When Zn-substituted wurtzite Al0.67Sc0.33N, 12.5% on cation sites, with 4.17% of N sites vacant to compensate (cell and ions relaxed to zero stress, single Al26Sc16Zn6N46 SQS cell) is calculated with r2SCAN+rVV10, the average AIM (Bader) charge of Al is 2.49 e, the average AIM (Bader) charge of Sc is 1.88 e, the average AIM (Bader) charge of Zn is 1.00 e and the average AIM (Bader) charge of N is -2.19 e.
When the overall reaction NbCl5(g) + (13/4) SiH2Cl2(g) = NbSi2(s) + (5/4) SiCl4(g) + (13/2) HCl(g) is calculated with rev-vdW-DF2 (remark: this method missed its lab check, putting depositions too far uphill), the ΔE_elec of reaction is 2.72 eV, the reaction free energy at 200 °C with each gas at 1 bar is 0.79 eV, the reaction free energy at 300 °C with each gas at 1 bar is 0.42 eV and the reaction free energy at 400 °C with each gas at 1 bar is 0.04 eV.
We ran ωB97X-D3(BJ) on gaseous Ir(OAc)3 (name: tris(acetato)iridium) and found that its Ir Hirshfeld charge is 0.36 e and its Hirshfeld charge on each acetato ligand is -0.12 e.
When a vacancy–Al defect pair (V_O–Al_Zr) in ordered Hf0.5Zr0.5O2 in Pc, #7 (polar orthorhombic phase, Hf and Zr in alternate (001) planes, charge +1, on the O site with 2 Zr at 2.04 to 2.16 Å and 1 Hf at 2.13 Å, atom: Al with 5 O at 1.82 to 1.95 Å, part of the defect) is calculated with PBEsol ΔSCF on r2SCAN geometries (remark: such values missed their lab check, which had only other elements), the Al 2p core-level binding energy shift relative to substitutional Al on the Hf site in charge state -1 is 0.21 eV.
We ran PBEsol on HSE06 geometries on a C vacancy in 3C-SiC in F-43m, #216 (3C polytype, charge +1, spin 1/2, about Cs symmetry, nucleus: Si with 3 C at 1.86 to 1.90 Å, 3.04 Å from the atom with the most spin) (remark: not a gapped ground state in this method) and found that its integrated spin magnetization in the atom's Voronoi volume is 0.067 electrons.
We ran LC-ωPBE-D3(BJ)/SMD//B3LYP-D4 on Si–N bond scission in aqueous Si(NH2)3-N(CH3)2, a molecular model of SiCN, by H2O with the aid of H3PO4 (3 additional explicit H₂O, etchant at 1 mol L⁻¹, associative reaction path) (remark: this method missed its lab check) and found that its Gibbs free energy change for forming the third intermediate (adduct) from the isolated reactants at 25 °C is -110.9 kJ mol⁻¹, its fourth transition-state free energy with respect to infinitely separated reactants (silicon–oxygen bond cleavage, 25 °C) is -51.5 kJ mol⁻¹, its G(INT4, adduct) − G(separated reactants) at 25 °C is -95.4 kJ mol⁻¹, its ΔG‡ of TS5 measured from the separated reactants (H-transfer step, 25 °C) is -87.6 kJ mol⁻¹, its ΔG(INT5, adduct) at 25 °C relative to separated reactants is -93.9 kJ mol⁻¹ and its relative free energy of TS6 (Si-N scission, 25 °C, isolated reactants = 0) is -57.1 kJ mol⁻¹.
We ran rev-vdW-DF2 on B in place of one Si atom 2.1 Å below the Sc-terminated ScSi(010) surface (axes c < a < b) (remark: this method missed its lab check on pure metals; run without spin, though it may be magnetic) and found that its ΔE_sub (B from BH3(g) − 3/2 H2(g), Si to Si(s)) is -0.12 eV.
We ran one-shot HSE06 on r2SCAN+rVV10 orbitals and geometries on a (10-10) slab in vacuum with 6 cation layers cleaved from bulk wurtzite GaN (space group P6_3mc) (uncapped, lattice free to relax in plane, pre-relaxation areas) (remark: not checked against measurements; the k-mesh can miss a band edge) and found that its ionisation energy I (mean of top and bottom faces) is 6.51 eV, its electron affinity referenced to the mean vacuum level of the two surfaces is 3.64 eV and its calculated energy band gap (counting any surface states) is 2.9 eV.
When H_O (one H on an O site) in amorphous In-Ga-Zn oxide with In:Ga:Zn = 5:1:6 (EF at the CBM, chemical potentials referenced to ½O2 and ½H2) is calculated with HISS (remark: a learned potential made the glass; not checked against measurements; some of its traps are shallow in r2SCAN, and may ionise in a larger cell), the formation energy standard deviation among defect sites, charge -1 is 0.75 eV.
When polar orthorhombic (Pca21) ZrO2 with La on 6.25% of the cation sites and compensating vacancies on 1.56% of the O sites ((111) film at -2% biaxial strain, one quasi-random Zr30La2O63 cell, single domain, axis 1 the long one and 3 along the polarization as counted from fluorite) is calculated with LDA (remark: not checked against measurements), the e33 piezoelectric coefficient is -2.29 C/m², the e31 piezoelectric coefficient is -0.29 C/m², the e32 piezoelectric coefficient is -2.18 C/m², the e15 piezoelectric coefficient is 0.17 C/m² and the e24 piezoelectric coefficient is 0.84 C/m².
We ran r2SCAN on B diffusing interstitially in Mo in Im-3m, #229 (highest saddle point along the three-dimensional migration path, B with 4 Mo in its first coordination shell) and found that its lower vibrational energy ħω of B perpendicular to the migration path (host atoms fixed) is 88 meV and its higher B vibrational frequency ħω normal to the jump path in a rigid host lattice is 88 meV.
When interstitial H in zinc-blende AlAs in F-43m (charge -1, no free-carrier scattering, 1e20 defects/cm³) is calculated with r2SCAN + T-matrix and Boltzmann transport (remark: this method missed its lab check on dopants that give free carriers; the defect's scattering is probably a little low), the lattice thermal conductivity at room temperature with defect scattering from force-constant changes only (defect mass neglected) is 44.5 W/mK.
We ran ωB97X-D3(BJ) on gaseous In(OiPr)3 (name: triisopropoxoindium) and found that its r(In-O) (center to ligand) is 1.976 Å and its ∠O–In–O is 120 degrees.
When a Ti–B defect pair (Ti_Si–B_Si) in beta-Si3N4 (Cs-symmetric defect, net charge -1) is calculated with RPBE at r2SCAN's lattice, the average B–N bond length over 3 bonds to the defect B is 1.586 Å.
When the reaction Ir(EtCp)(chd)(g) + 3/16 chd(g) → Ir(s) + cyclo[C(CHCH3)CHCHCHCH](g) + C6H6(g) + 9/8 CH4(g) (chd: 1,3-cyclohexadiene) is calculated with rev-vdW-DF2 (remark: this method missed its lab check, putting depositions too far uphill), the ΔE_elec of reaction is -0.78 eV, the reaction free energy at 200 °C with each gas at 1 bar is -2.45 eV, the reaction free energy at 300 °C with each gas at 1 bar is -2.76 eV and the reaction free energy at 400 °C with each gas at 1 bar is -3.08 eV.
We ran LAK ΔSCF on r2SCAN geometries on a Ti atom (bonded to 5 N at 2.04 to 2.14 Å and 1 Cl at 2.42 Å; bonded to the added Cl; in the electrode's outer plane) at Cl on O's site (2.3 Å into the amorphous HfO2 from the electrode's outer plane) in a stack of amorphous HfO2 between TiN(001) electrodes with 5.2 more O per nm² (remark: atoms' shifts narrowly missed their lab check; one small model of the interface; the stack has a lower, rebuilt form) and found that its EB(Ti 2p, with defect) − EB(Ti 2p, same atom without defect) is -0.37 eV.
We ran RPBE on rescaled r2SCAN geometries on a freestanding 1.2-nm-diameter nanowire oriented along the [100] direction of PtAl in P2_13, #198 (wire stoichiometry Al19Pt19, 38 atoms in the 1D unit cell) and found that its electronic density of states at the Fermi energy, N(EF) is 0.384 states/(eV atom).
When a vacancy–Ga defect pair (V_N–Ga_Al) in wurtzite AlN in P6_3mc, #186 (charge +1, atom: Al with 3 N at 1.86 to 1.87 Å, 2.0 Å from the defect) is calculated with r2SCAN (remark: the vacancy's electrons may be shared out unevenly), the ground-state Bader charge of Al is 2.15 e and the Δq_Bader(Al) relative to the pristine bulk is -0.26 e.
When a free-standing (100) slab of antipolar orthorhombic (Pbca) ZrO2 with 6 cation layers (Miller indices based on a 10.1 × 5.3 × 5.1 Å unit cell, each surface carrying 1 extra O in peroxide form per 27 Å² cell) is calculated with r2SCAN+rVV10 (remark: not checked against measurements), the mean cation Bader charge QB in cation layer 1 from the surface, averaged over the upper and lower faces is 2.62 e, the mean cation Bader charge QB in cation layer 2 from the surface, averaged over the upper and lower faces is 2.67 e and the mean cation Bader charge QB in cation layer 3 from the surface, averaged over the upper and lower faces is 2.68 e.
We ran PBE0-D3(BJ)//ωB97X-D3(BJ) on the reactant complex of the gas-phase oxidative addition Ni(CO)3 + SiH2Cl2 → Ni(SiH2Cl)Cl(CO)3 (singlet) (remark: not checked against measurements) and found that its relative enthalpy ΔH at 298 K (isolated reactants taken as zero) is -28.2 kJ mol⁻¹.
When the Cl–Nb pair (neutral atoms, isolated) (energies in the center-of-mass system, classical scattering by the repulsive branch of the lowest state identified) is calculated with scalar-relativistic PBE0 (remark: not checked against measurements), the transport cross section at 100 eV is 3.98 Å², the transport cross section at 300 eV is 2.42 Å², the transport cross section at 1000 eV is 1.21 Å² and the transport cross section at 3000 eV is 0.580 Å².
When Mo at an Ru lattice site, (0001)⟨11-20⟩ edge dislocation, in Ru in P6_3/mmc, #194 (dislocation with 1/3⟨11-20⟩ Burgers vector on the (0001) slip plane, line parallel to ⟨1-100⟩, supercell length 9.3 Å per defect along the line) is calculated with PBEsol, the Mo nearest-neighbour distance at the dislocation core is 2.53 Å, the net charge of Mo at the dislocation core from Löwdin population analysis is 0.22 e, the distance of the lowest-energy site from the dislocation core centre is 1.8 Å and the excess Voronoi volume of its most stable site in the clean dislocation core is 8.9 %.
When the gas-phase dissociative electron attachment e⁻ + GeHMe2Cl → GeHMe2⁻ + Cl is calculated with r2SCAN-D4//ωB97X-D3(BJ) (remark: not checked against measurements), the thermochemical onset at 0 K is 3.14 eV.
When the gas-phase DEA reaction CH3I + e⁻ → CH2I + H⁻ is calculated with ωB97M-V//ωB97X-D3(BJ) (remark: not checked against measurements), the thermochemical onset at 0 K is 3.53 eV.